Computed values

Crystal, Case, Theory, Remark, ¹⁷⁷Hf isotropic hyperfine parameter a_iso [MHz], b(¹⁷⁷Hf) in A∥ = a + 2b [MHz]
m-hafnium oxide, "S_O, charge -1, spin 1/2, on the O site with 3 Hf at a mean 2.08 Å, about C1 symmetry, nucleus: Hf with 7 O at 2.06 to 2.27 Å, 3.13 Å from the atom with the most spin", HSE06 hybrid DFT, "hardly checked against measurements for such a metal; the orbital term is left out, and may be large; the isotropic part lacks core polarization", -22.4, 6.01